DFT results

1. ordered InTe₀.₅S₀.₅, free-standing 2D crystal: CHGNet 0.3.0 (machine-learned potential) mixing enthalpy ΔH_mix with respect to InTe and InS in the same 2D structure 10.49 meV per atom